When a sheet of S1 Se1 W1 (P-3m1) (1 layer) is calculated with PBE+D3(BJ), the cleaving energy is 0.57 J/m².
We ran PBEsol+D3(BJ) on a sheet of γ-GaSe (R3m) (1 layer) and found that its cleaving energy is 0.47 J/m².
We ran r2SCAN+D3(BJ) on a sheet of indium monosulfide (P6_3/mmc) (3 layers) and found that its cleaving energy is 0.26 J/m².
We ran SevenNet-0+D3(BJ) (machine-learned potential) on a sheet of S1 Se3 Sn1 Zr1 (Cm) (2 layers) and found that its cleaving energy is 0.34 J/m².
When a sheet of S3 Se1 Sn2 (Cm) (2 layers) is calculated with PBE+D3(BJ), the cleaving energy is 0.34 J/m².
We ran r2SCAN+D3(BJ) on a sheet of tolbachite (copper(II) chloride) (1 layer) (remark: doubtful: the reference from which the result counts may be unsound) and found that its cleaving energy is -0.10 J/m².
When a sheet of Mo1 Se3 Te1 W1 (Pmc2_1) (1 layer) is calculated with PBE+D3(BJ), the cleaving energy is 0.57 J/m².
When a sheet of beta-InSe (P63/mmc) (3 layers) is calculated with r2SCAN+rVV10, the cleaving energy is 0.24 J/m².
We ran PBE+D3(BJ) on a sheet of Bi5 Sb1 Se1 Te8 (Cm) (1 layer) and found that its cleaving energy is 0.43 J/m².
We ran PBE+D4 on a sheet of Bi2Te3-type indium(III) telluride (3 layers) and found that its cleaving energy is 0.53 J/m².
When a sheet of bismuth telluride (R-3m) (1 layer) is calculated with PET-OMAD-S+D3(BJ) (machine-learned potential), the cleaving energy is 0.71 J/m².
We ran PBE+D3(BJ) on a sheet of Sb1 Sc1 Se1 Te2 (R3m) (2 layers) and found that its cleaving energy is 0.61 J/m².
When a sheet of WMo2S6 (Cm) (2 layers) is calculated with PET-OMat-S+D3(BJ) (machine-learned potential), the cleaving energy is 0.51 J/m².
We ran MACE-MPA-0+D3(BJ) (machine-learned potential) on a sheet of As2 S1 Se2 (Cm) (2 layers) and found that its cleaving energy is 0.35 J/m².
When a sheet of In1 Sb1 Te3 (R3m) (2 layers) is calculated with PBE+D3(BJ), the cleaving energy is 0.48 J/m².
We ran SevenNet-0+D3(BJ) (machine-learned potential) on a sheet of Bi3SbTe6 (Cm) (2 layers) and found that its cleaving energy is 0.43 J/m².